First-principles data

Formula	System	Theory	Remark	Result
MoCl4 adsorbed on Si-terminated Mo3Si(110) precovered with 14.8 H per nm²	1.35 nm² cell	optB88-vdW//rev-vdW-DF2	the same calculation in rev-vdW-DF2 missed its lab check on clean surfaces; an adsorbed state may be short-lived	adsorption energy (negative if bound) -2.94 eV
ZnEt2 adsorbed on fluorinated α-Al2O3(0001), with 5.1 terminal F and 5.1 bridging F per nm²	coverage 0.73 per nm², intact	r2SCAN+rVV10	not checked against measurements; at best metastable, as a reacted form is lower in r2SCAN+rVV10; a bond of the surface opens	adsorption energy (negative if bound) -0.82 eV
HfCp(NMe2)3 adsorbed on bare monoclinic HfO2(001)	undissociated, 0.95 molecules/nm²	rev-vdW-DF2//r2SCAN+rVV10	not checked against measurements; partly dissociated, with a bond stretched by over 18%; the surface is metastable, as it has a lower form; a bond of the surface opens	adsorption energy (negative if bound) -3.29 eV
MoF6 adsorbed on Mo(321) precovered with 5.4 Al per nm²	1.11 nm² cell	rev-vdW-DF2	this method missed its lab check on clean surfaces	adsorption energy (negative if bound) -3.37 eV
TDMAHf + clean TiC(100) adsorption system	undissociated, 0.82 molecules/nm²	r2SCAN+rVV10	this method missed its lab check	adsorption energy (negative if bound) -2.66 eV
MoCl5 on substrate-free monolayer h-BN	undissociated, 0.74 molecules/nm²	HSE06-D3//r2SCAN+rVV10	not checked against measurements	adsorption energy (negative if bound) -0.62 eV
atomic I adsorbed on Si-terminated TaSi2(10-12) precovered with 3.9 N(CH3)2 per nm²	1.53 nm² cell	optB88-vdW//rev-vdW-DF2	the same calculation in rev-vdW-DF2 missed its lab check on clean surfaces	adsorption energy (negative if bound) -2.44 eV
Al(iPr-amd)I2 adsorbed on Al-terminated Ni2Al3(10-11)	iPr-amd: N,N'-diisopropylacetamidinate	RPBE//rev-vdW-DF2	the same calculation in rev-vdW-DF2 missed its lab check; some starts fell apart, so it may be short-lived	adsorption energy (negative if bound) 0.28 eV; formation energy (against Al(s), CH4(g), NH3(g), HI(g) and H2(g)) 5.47 eV
SiH3CH3 adsorbed on Si-terminated tetragonal MoSi2(112) precovered with 1.8 C6H6 per nm²	1.65 nm² cell	r2SCAN+rVV10//rev-vdW-DF2	the same calculation in rev-vdW-DF2 missed its lab check on clean surfaces	adsorption energy (negative if bound) -0.40 eV
HCOOH on CO-precovered Ir(111) (7.8 CO/nm²)	surface cell area 1.03 nm²	r2SCAN+rVV10//rev-vdW-DF2	the same calculation in rev-vdW-DF2 missed its lab check on clean surfaces	adsorption energy (negative if bound) -0.80 eV; change in adsorption energy from the clean surface (positive if weaker) 0.17 eV
EtOH adsorbed on α-cristobalite SiO2(101) with 4.9 Si-H per nm²	undissociated, 0.61 molecules/nm²	RPBE-D3//r2SCAN+rVV10	not checked against measurements	adsorption energy (negative if bound) -0.31 eV
RuCl4 adsorbed on Ru(0001) precovered with 9.8 O per nm²	1.02 nm² cell	rev-vdW-DF2	this method missed its lab check on clean surfaces	adsorption energy (negative if bound) -2.60 eV